Compound  Symmetry  Method  Result
C10H8Cl2F4Hg2O2  P-1  r2SCAN+rVV10  oxygen 2p occupation number per atom 4.5; normalized first moment of the occupied O 2p projected density of states about the VBM -3.71 eV; chlorine 3p occupation number per atom 5.6; normalized first moment of the occupied Cl 3p projected density of states about the VBM -1.59 eV; fluorine 2p occupation number per atom 5.2; normalized first moment of the occupied F 2p projected density of states about the VBM -5.81 eV
C14H16CuN2O6  P21/c  r2SCAN+rVV10  nitrogen 2p occupation number per atom 3.5; normalized first moment of the occupied N 2p projected density of states about the VBM -5.27 eV; hydrogen 1s occupation number per atom 0.6; normalized first moment of the occupied H 1s projected density of states about the VBM -6.48 eV; copper 3d occupation number per atom 9.3; normalized first moment of the occupied Cu 3d projected density of states about the VBM -1.97 eV
Ba8PdGa2  C2/m  DFT (r2SCAN)  gallium 4p occupation number per atom 3.5; normalized first moment of the occupied Ga 4p projected density of states about E_F -0.76 eV
InNiTl2F6  Fm-3m  r2SCAN+U  indium 5s occupation number per atom 0.9; normalized first moment of the occupied In 5s projected density of states about the VBM -4.25 eV; indium 5p occupation number per atom 0.6; normalized first moment of the occupied In 5p projected density of states about the VBM -7.32 eV; fluorine 2p occupation number per atom 5.6; normalized first moment of the occupied F 2p projected density of states about the VBM -6.22 eV